First-principles data

[LC-ωPBE-D3(BJ)/SMD//B3LYP-D4] Zr-O bond-breaking reaction in wet etching of Zr silicate by aqueous HCl (cluster model Zr(OSiH3)2(OH)-OSiH3), pathway with the new ligand coordinating to the metal first, 3 additional explicit waters, preformed etchant complex at 1 mol/L (remark: this method missed its lab check; includes the metal's uptake of water; the metal may hold too few waters; forms with a further bridge, which can be much lower, were left out): Gibbs energy of the product complex relative to the separated reactants (25 °C) = -41.9 kJ/mol
[r²SCAN-D4/SMD//B3LYP-D4] the aqueous cleavage of the Ge-Ge bond of GeH(OH)2-GeH3 (a cluster model of germanium) by HF2⁻ with NH4⁺, 3 further explicit waters, etchant at 1 mol/L, its parts already together, associative path (remark: this method missed its lab check): Gibbs energy of the product complex relative to the separated reactants (25 °C) = -8.9 kJ/mol
[ωB97M-V/C-PCM//B3LYP-D4] HF2⁻ attack on a GaF2(H2O)-OGa(OH)2(H2O) cluster representing Ga2O3 with Ga–O bond rupture in aqueous medium, extra explicit waters: 3, etchant: 1 M, path: new group binds to the metal first (remark: this method missed its lab check; includes the metal's uptake of water; the metal may hold too few waters; forms with a further bridge, which can be much lower, were left out): Gibbs energy of the product complex relative to the separated reactants (25 °C) = -53.1 kJ/mol
[LC-ωPBE-D3(BJ)/SMD//B3LYP-D4] the aqueous cleavage of the Sc-O bond of Sc(OH)2(H2O)-OSi(OH)3 (a cluster model of a silicate of Sc) by HCl, 3 further explicit waters, etchant at 1 mol/L, its parts already together, a path on which the metal first binds the new group (remark: this method missed its lab check; includes the metal's uptake of water; the metal may hold too few waters; forms with a further bridge, which can be much lower, were left out): Gibbs energy of the product complex relative to the separated reactants (25 °C) = -69.6 kJ/mol
[ωB97M-V/C-PCM//B3LYP-D4] breaking of the Mo-O bond in a cluster model of MoO3, MoO2(OH)-OMoO2OH, on reaction with HF in the aqueous phase, extra explicit waters: 6, etchant: 1 M, path: new group binds to the metal first (remark: this method missed its lab check; includes the metal's uptake of water; the metal may hold too few waters; forms with a further bridge, which can be much lower, were left out): Gibbs energy of the product complex relative to the separated reactants (25 °C) = -17.3 kJ/mol
[LC-ωPBE-D3(BJ)/SMD//B3LYP-D4] HF2⁻ attack on a WO2(OH)-OWO2OH cluster representing WO3 with W–O bond rupture in aqueous medium, extra explicit waters: 6, etchant: 1 M, path: new group binds to the metal first (remark: this method missed its lab check; includes the metal's uptake of water; the metal may hold too few waters; forms with a further bridge, which can be much lower, were left out): Gibbs energy of the product complex relative to the separated reactants (25 °C) = -84.2 kJ/mol
[PBE0-D3(BJ)/SMD//B3LYP-D4] Si-O bond breaking by acid hydrolysis (H3O⁺, aqueous) in the Si(OSiH3)F2-OSiH3 cluster model of SiO2, 1 M etchant, 4 more waters treated explicitly, associative channel (remark: this method missed its lab check; probably too high, as the hydronium must stay beside the bond): Gibbs energy of the product complex relative to the separated reactants (25 °C) = 39.0 kJ/mol
[PBE0-D3(BJ)/SMD//B3LYP-D4] aqueous cleavage of the Si-O bond of SiF-O at a corner of the prism Si6O9, on the edge between its two triangles, whose other corners bear H (a cluster model of SiO2) by water (helped by H3PO4), 1 M etchant, 3 more waters treated explicitly, associative channel (remark: this method missed its lab check): Gibbs energy of the product complex relative to the separated reactants (25 °C) = 9.7 kJ/mol
[ωB97M-V/SMD//B3LYP-D4] Si-H bond cleavage of cluster SiH2(CH3)-H (H-rich SiC or SiCO model) by OH⁻(aq), 1 M etchant, 3 more waters treated explicitly, associative channel (remark: this method missed its lab check): Gibbs energy of the product complex relative to the separated reactants (25 °C) = -72.5 kJ/mol
[ωB97M-V/SMD//B3LYP-D4] Si(CH2OH)(OH)2-OSiH3 + HF Si-O bond-cleavage step in water, on a cluster model of a low-κ film or silane monolayer, 1 M etchant, 3 more waters treated explicitly, associative channel (remark: this method missed its lab check): Gibbs energy of the product complex relative to the separated reactants (25 °C) = 13.4 kJ/mol
[r²SCAN-D4/SMD//B3LYP-D4] reaction Si(OH)3-OAl(OH)2(H2O) + H2O assisted by H3PO4 (aqueous Si–O cleavage, Al silicate cluster model), 1 M etchant, 3 more waters treated explicitly, associative channel (remark: this method missed its lab check; includes the metal's uptake of water; the metal may hold too few waters; forms with a further bridge, which can be much lower, were left out): Gibbs energy of the product complex relative to the separated reactants (25 °C) = -22.0 kJ/mol
[ωB97M-V/SMD//B3LYP-D4] the aqueous cleavage of the Si-Ge bond of SiH2(GeH3)-GeH3 (a cluster model of SiGe) by OH⁻, 6 further explicit waters, etchant at 1 mol/L, associative path (remark: this method missed its lab check): Gibbs energy of the product complex relative to the separated reactants (25 °C) = -59.5 kJ/mol
[ωB97M-V/C-PCM//B3LYP-D4] cleavage of Si-O in Si(OH)3-OB(OH)2 (cluster model for borosilicate glass) by HF2⁻/NH4⁺ in aqueous media, 1 M pre-complexed etchant, +3 explicit H2O, associative route (remark: this method missed its lab check): Gibbs energy of the product complex relative to the separated reactants (25 °C) = 4.8 kJ/mol
[LC-ωPBE-D3(BJ)/SMD//B3LYP-D4] the aqueous cleavage of the Ge-O bond of GeF3-OSi(OH)3 (a cluster model of a silicate of Ge) by HF, 3 further explicit waters, etchant at 1 mol/L, associative path (remark: this method missed its lab check): Gibbs energy of the product complex relative to the separated reactants (25 °C) = -44.2 kJ/mol
[r²SCAN-D4/SMD//B3LYP-D4] scission of the Si-N bond of Si(OH)3-NHSiH3 (a Si3N4 model cluster) by HF2⁻ in aqueous solution, 1 M etchant, 2 more waters treated explicitly, associative channel (remark: this method missed its lab check): Gibbs energy of the product complex relative to the separated reactants (25 °C) = -38.8 kJ/mol
[ωB97M-V/C-PCM//B3LYP-D4] the aqueous cleavage of the Si-N bond of Si(NHSiH3)2(NH2)-NH2 (a cluster model of silicon nitride) by two HF, 3 further explicit waters, etchant at 1 mol/L, its parts already together, associative path (remark: this method missed its lab check): Gibbs energy of the product complex relative to the separated reactants (25 °C) = -96.8 kJ/mol
[r²SCAN-D4/SMD//B3LYP-D4] aqueous Si–Ge oxidation reaction between H2O2 and the SiH2(GeH3)–GeH3 molecular cluster model of SiGe, multistep oxidation in 1 M etchant with 6 extra explicit solvent waters (remark: this method missed its lab check; a structure keeps a stray imaginary mode): Gibbs energy of the product complex relative to the separated reactants (25 °C) = -381.9 kJ/mol
[PBE0-D3(BJ)/SMD//B3LYP-D4] aqueous-phase Si–N bond cleavage by H2O in the silicon nitride model cluster Si(OH)3-NHSi(NH2)3, associative mechanism, in pure water, 3 extra water molecules treated explicitly (remark: this method missed its lab check): Gibbs energy of the product complex relative to the separated reactants (25 °C) = -28.3 kJ/mol
[ωB97M-V/SMD//B3LYP-D4] OH⁻ attack on a Si(OH)2F-OSiH3 cluster representing SiO2 with Si–O bond rupture in aqueous medium, 1 M etchant, 6 more waters treated explicitly, associative channel (remark: this method missed its lab check): Gibbs energy of the product complex relative to the separated reactants (25 °C) = -22.8 kJ/mol
[ωB97M-V/SMD//B3LYP-D4] scission of the Si-N bond of Si(NH2)(OH)2-NHSiH3 (a Si3N4 model cluster) by H2PO4⁻ in aqueous solution, 1 M etchant, 3 more waters treated explicitly, associative channel (remark: this method missed its lab check): Gibbs energy of the product complex relative to the separated reactants (25 °C) = -24.2 kJ/mol
[ωB97M-V/SMD//B3LYP-D4] breaking of the Sn-O bond in a cluster model of SnO2, Sn(OH)3-OSn(OH)3, on reaction with HF in the aqueous phase, extra explicit waters: 4, etchant: 1 M, path: new group binds to the metal first (remark: this method missed its lab check; includes the metal's uptake of water; the metal may hold too few waters; forms with a further bridge, which can be much lower, were left out): Gibbs energy of the product complex relative to the separated reactants (25 °C) = -110.7 kJ/mol
[LC-ωPBE-D3(BJ)/SMD//B3LYP-D4] the aqueous cleavage of the Si-N bond of Si(OH)2F-NHSiH3 (a cluster model of silicon nitride) by water (helped by NH3), 3 further explicit waters, etchant at 1 mol/L, associative path (remark: this method missed its lab check): Gibbs energy of the product complex relative to the separated reactants (25 °C) = -23.6 kJ/mol
[LC-ωPBE-D3(BJ)/SMD//B3LYP-D4] HF-promoted aqueous hydrolysis of SiH3-F at the Si-F bond, 1 M etchant, 3 more waters treated explicitly, associative channel (remark: this method missed its lab check): Gibbs energy of the product complex relative to the separated reactants (25 °C) = 41.1 kJ/mol